Computed values

Task: estimate the DFT-r2SCAN result for a Ga atom (neighbours O at 1.82, 1.86 and 1.91 Å; H at 1.57 Å; nearest metal Ga at 3.12 Å; 1.57 Å from the defect) at an O vacancy holding one H (charge +1; as H on metal; the missing O was bonded to 1 In, 1 Ga and 2 Zn; nearest metals Ga at 1.9 Å, Zn at 2.4 Å, Zn at 2.5 Å, In at 2.8 Å and Ga at 3.3 Å) in non-crystalline InGaZnO₄ formed by cooling at 270 kelvin per picosecond (remark: such values missed their lab check; a learned potential made the glass).
Answer: quadrupole coupling C_Q of ⁷¹Ga 22.6 MHz and field-gradient asymmetry η 0.81

Q: What does DFT-r2SCAN give for a Ga atom (bonded to 4 O at 1.83 to 1.96 Å) (the higher in coupling of 2 such) in a-In-Ga-O (cation ratio In:Ga = 1:2) (defect-free, quenched sample 2) (remark: such values missed their lab check; a learned potential made the glass)?
A: The quadrupole coupling C_Q of ⁷¹Ga is 29.5 MHz and the field-gradient asymmetry η is 0.75.

Task: estimate the DFT-r2SCAN result for a Ga atom (bonded to 4 O; 3.66 Å from the defect) at an O vacancy holding one H (charge -1; as H on metal; the missing O was bonded to 3 Ga; nearest metals Ga at 1.5 Å, Ga at 1.7 Å, Ga at 2.2 Å, Ga at 2.9 Å and Ga at 3.4 Å) in Ga₂O₃ in the amorphous phase (remark: such values missed their lab check; a learned potential made the glass; metals trap two of the electrons, and in HSE06 such forms are almost never as stable as charge +1; includes a lasting rearrangement of the glass).
Answer: quadrupole coupling C_Q of ⁷¹Ga -11.5 MHz and field-gradient asymmetry η 0.67

Task: estimate the HSE06 on r²SCAN geometries result for a Ga atom (bonded to 4 O at 1.80 to 1.86 Å) (the higher in coupling of 2 such) in amorphous In-Ga-Zn oxide (In:Ga:Zn = 1:3:2) (defect-free, quenched sample 4) (remark: such values missed their lab check; a learned potential made the glass).
Answer: quadrupole coupling C_Q of ⁷¹Ga 20.4 MHz

Q: What does DFT-r2SCAN give for a Ga atom (bonded to 4 O; 3.42 Å from the defect) at interstitial H (charge -1; as a hydroxyl; nearest metals Zn at 2.4 Å, Ga at 2.5 Å, Zn at 2.6 Å, Ga at 2.7 Å and Zn at 2.7 Å) in amorphous In-Ga-Zn-O (In:Ga:Zn = 1:2:1) (remark: such values missed their lab check; a learned potential made the glass; it may ionize in a larger cell; metals trap two of the electrons, and in HSE06 such forms are almost never as stable as charge +1)?
A: The quadrupole coupling C_Q of ⁷¹Ga is 8.0 MHz and the field-gradient asymmetry η is 0.24.

Task: estimate the HSE06 on r²SCAN geometries result for a Ga atom (bonded to 4 O; 2.88 Å from the defect) at interstitial H (charge -1; as a hydroxyl; nearest metals Zn at 2.3 Å, Zn at 2.4 Å, Ga at 2.6 Å, Ga at 2.6 Å and Ga at 2.9 Å) in amorphous Ga-Zn oxide (Ga:Zn = 1:2) (remark: such values missed their lab check; a learned potential made the glass; metals trap two of the electrons, and in HSE06 such forms are almost never as stable as charge +1).
Answer: quadrupole coupling C_Q of ⁷¹Ga -24.1 MHz

Q: What does DFT-r2SCAN give for a Ga atom (bonded to 4 O; 2.67 Å from the defect) at interstitial H (charge -1; as H on metal; nearest metals Zn at 1.6 Å, In at 2.1 Å, Ga at 2.7 Å, In at 2.8 Å and In at 3.3 Å) in amorphous In-Ga-Zn-O (In:Ga:Zn = 2:2:1) (remark: such values missed their lab check; a learned potential made the glass; usually not the lowest form at this charge; includes a lasting rearrangement of the glass; the sign means little, as η is near 1)?
A: The quadrupole coupling C_Q of ⁷¹Ga is -28.8 MHz and the field-gradient asymmetry η is 0.92.

Q: What does HSE06 on r²SCAN geometries give for a Ga atom (bonded to 4 O; to 5 O without the defect; 2.24 Å from the defect) at an O vacancy holding one H (charge -1; as H on metal; the missing O was bonded to 2 Ga and 2 Zn; nearest metals Ga at 1.8 Å, Ga at 2.2 Å, Zn at 2.4 Å, Zn at 2.6 Å and Zn at 2.9 Å) in amorphous In-Ga-Zn-O (In:Ga:Zn = 1:3:6) (remark: such values missed their lab check; a learned potential made the glass; metals trap two of the electrons, and in HSE06 such forms are almost never as stable as charge +1)?
A: The quadrupole coupling C_Q of ⁷¹Ga is 12.2 MHz.

Task: estimate the DFT-r2SCAN result for a Ga atom (bonded to 5 O; 3.94 Å from the defect) at an O vacancy holding one H (charge +1; as H on metal; the missing O was bonded to 2 In and 2 Ga; nearest metals Ga at 1.8 Å, Ga at 2.0 Å, In at 2.3 Å, In at 2.4 Å and Ga at 3.4 Å) in amorphous In-Ga-Zn-O (In:Ga:Zn = 4:1:1) (remark: such values missed their lab check; a learned potential made the glass).
Answer: quadrupole coupling C_Q of ⁷¹Ga 18.6 MHz and field-gradient asymmetry η 0.50

Task: estimate the HSE06 on r²SCAN geometries result for a Ga atom (bonded to 4 O; 2.76 Å from the defect) at an O vacancy holding two H (charge +2; as one H on metal and a hydroxyl; the missing O was bonded to 1 In, 1 Ga and 2 Zn; nearest metals Zn at 1.8 Å, Zn at 2.0 Å, Ga at 2.2 Å, In at 2.9 Å and Zn at 3.3 Å) in amorphous In-Ga-Zn oxide (In:Ga:Zn = 2:1:2) (remark: such values missed their lab check; a learned potential made the glass).
Answer: quadrupole coupling C_Q of ⁷¹Ga -13.8 MHz

Q: What does r²SCAN with semicore states give for a Ga atom (bonded to 4 O at 1.80 to 1.95 Å) in amorphous In-Ga-Zn-O (In:Ga:Zn = 3:1:2) (defect-free, quenched sample 7) (remark: such values missed their lab check; a learned potential made the glass)?
A: The quadrupole coupling C_Q of ⁷¹Ga is 24.7 MHz.

Task: estimate the LAK on r²SCAN geometries result for a Ga atom (bonded to 5 O; 2.27 Å from the defect) at interstitial H (charge +1; as a hydroxyl; nearest metals Ga at 2.3 Å, Ga at 2.4 Å, Ga at 2.5 Å, In at 3.1 Å and In at 3.2 Å) in amorphous In-Ga oxide (In:Ga = 1:5) (remark: such values missed their lab check; a learned potential made the glass).
Answer: quadrupole coupling C_Q of ⁷¹Ga -27.6 MHz

Q: What does LAK on r²SCAN geometries give for a Ga atom (bonded to 4 O; 3.46 Å from the defect) at interstitial H (charge +1; as a hydroxyl; nearest metals In at 2.4 Å, Ga at 2.7 Å, In at 2.7 Å, In at 2.8 Å and In at 2.9 Å) in a-In-Ga-O (cation ratio In:Ga = 3:1) (remark: such values missed their lab check; a learned potential made the glass)?
A: The quadrupole coupling C_Q of ⁷¹Ga is 14.9 MHz.

Task: estimate the HSE06 on r²SCAN geometries result for a Ga atom (bonded to 4 O; 3.06 Å from the defect) at interstitial H (charge +1; as a hydroxyl; nearest metals Ga at 2.5 Å, Zn at 2.5 Å, Zn at 2.5 Å, Zn at 2.6 Å and Zn at 2.9 Å) in amorphous In-Ga-Zn oxide (In:Ga:Zn = 1:1:4) (remark: such values missed their lab check; a learned potential made the glass).
Answer: quadrupole coupling C_Q of ⁷¹Ga -14.6 MHz

Task: estimate the DFT-r2SCAN result for a Ga atom (bonded to 4 O; 3.75 Å from the defect) at an O vacancy holding two H (charge +2; as one H on metal and a hydroxyl; the missing O was bonded to 2 In and 1 Zn; nearest metals In at 1.9 Å, Zn at 2.3 Å, In at 2.6 Å, Ga at 2.9 Å and Ga at 3.3 Å) in amorphous In-Ga-Zn-O (In:Ga:Zn = 3:2:1) (remark: such values missed their lab check; a learned potential made the glass).
Answer: quadrupole coupling C_Q of ⁷¹Ga 29.0 MHz and field-gradient asymmetry η 0.30

Task: estimate the LAK on r²SCAN geometries result for a Ga atom (bonded to 4 O; 3.59 Å from the defect) at an O vacancy holding one H (charge +1; as H on metal; the missing O was bonded to 3 Ga; nearest metals Ga at 2.0 Å, Ga at 2.4 Å, Ga at 2.5 Å, Ga at 3.1 Å and Zn at 3.5 Å) in a-Ga-Zn-O (cation ratio Ga:Zn = 5:1) (remark: such values missed their lab check; a learned potential made the glass).
Answer: quadrupole coupling C_Q of ⁷¹Ga -16.9 MHz

Task: estimate the DFT-r2SCAN result for a Ga atom (bonded to 5 O; 3.99 Å from the defect) at an O vacancy (charge 0; the missing O was bonded to 1 Ga and 2 Zn; nearest metals Ga at 1.5 Å, Zn at 1.6 Å, Zn at 2.0 Å, Zn at 3.5 Å and Zn at 3.6 Å) in amorphous In-Ga-Zn-O (In:Ga:Zn = 1:1:2) (remark: such values missed their lab check; a learned potential made the glass).
Answer: quadrupole coupling C_Q of ⁷¹Ga -21.2 MHz and field-gradient asymmetry η 0.63

Q: What does HSE06 on r²SCAN geometries give for a Ga atom (bonded to 4 O; to 5 O without the defect; 2.30 Å from the defect) at an O vacancy holding one H (charge -1; as H on metal; the missing O was bonded to 3 Ga; nearest metals Ga at 1.9 Å, Ga at 1.9 Å, Ga at 2.3 Å, Zn at 3.2 Å and Ga at 3.3 Å) in amorphous Ga-Zn oxide (Ga:Zn = 2:1) (remark: such values missed their lab check; a learned potential made the glass; metals trap two of the electrons, and in HSE06 such forms are almost never as stable as charge +1)?
A: The quadrupole coupling C_Q of ⁷¹Ga is 14.8 MHz.

Q: What does HSE06 on r²SCAN geometries give for a Ga atom (bonded to 4 O at 1.80 to 1.93 Å) (the lower in coupling of 2 such) in amorphous In-Ga-Zn-O (In:Ga:Zn = 2:1:1) (defect-free, quenched sample 6) (remark: such values missed their lab check; a learned potential made the glass)?
A: The quadrupole coupling C_Q of ⁷¹Ga is 25.3 MHz.

Task: estimate the DFT-r2SCAN result for a Ga atom (bonded to 5 O; 3.50 Å from the defect) (the lower in coupling of 2 such) at an O vacancy (charge 0; the missing O was bonded to 1 In and 2 Ga; nearest metals Ga at 1.5 Å, Ga at 1.5 Å, In at 2.3 Å, Ga at 2.7 Å and Ga at 3.5 Å) in amorphous In-Ga-Zn-O (In:Ga:Zn = 2:3:1) (remark: such values missed their lab check; a learned potential made the glass).
Answer: quadrupole coupling C_Q of ⁷¹Ga -17.9 MHz and field-gradient asymmetry η 0.30

Q: What does HSE06 on r²SCAN geometries give for a Ga atom (bonded to 4 O; 3.50 Å from the defect) at an O vacancy holding one H (charge -1; as H on metal; the missing O was bonded to 1 In and 2 Ga; nearest metals Ga at 1.9 Å, Ga at 2.1 Å, In at 2.2 Å, In at 3.5 Å and Ga at 3.7 Å) in amorphous In-Ga oxide (In:Ga = 1:1) (remark: such values missed their lab check; a learned potential made the glass; metals trap two of the electrons, and in HSE06 such forms are almost never as stable as charge +1)?
A: The quadrupole coupling C_Q of ⁷¹Ga is 25.1 MHz.

Q: What does LAK on r²SCAN geometries give for a Ga atom (bonded to 4 O; 3.70 Å from the defect) at an O vacancy (charge +2; the missing O was bonded to 1 Ga and 2 Zn; nearest metals Zn at 2.0 Å, Ga at 2.1 Å, Zn at 2.3 Å, In at 3.5 Å and Ga at 3.6 Å) in amorphous In-Ga-Zn-O (In:Ga:Zn = 4:2:3) (remark: such values missed their lab check; a learned potential made the glass)?
A: The quadrupole coupling C_Q of ⁷¹Ga is -15.9 MHz.

Q: What does HSE06 on r²SCAN geometries give for a Ga atom (neighbours O at 1.77, 1.78 and 1.79 Å; nearest metal Zn at 3.07 Å; 2.04 Å from the defect) at an O vacancy (charge +2; the missing O was bonded to 1 Ga and 2 Zn; nearest metals Zn at 2.0 Å, Ga at 2.0 Å, Zn at 2.5 Å, Zn at 3.2 Å and Ga at 3.2 Å) in a-Ga-Zn-O (cation ratio Ga:Zn = 1:5) (remark: such values missed their lab check; a learned potential made the glass)?
A: The quadrupole coupling C_Q of ⁷¹Ga is 65.2 MHz and the field-gradient asymmetry η is 0.05.